Formula & Case & Theory & Remark & Binding energy (positive if bound) relative to interstitial F 5.5 Å into the amorphous Al2O3 (Fermi level at the CBM of amorphous HfO2) [eV] \\
\hline
an O vacancy with added F near the interface of amorphous HfO2 on amorphous Al2O3 & 0.9 Å into the amorphous Al2O3 from interface 1 & HSE06 & one site in one model; not checked against measurements & -0.97 \\